DFT results

* Ag5AuIn4Sb4 [P-1]: SevenNet-l3i5 (machine-learned potential) (remark: doubtful: a label or description may not fit the structure that was computed) energy of mixing from Au3In2Sb2 and Ag3In2Sb2 in the C2/m structure -3.280 meV/atom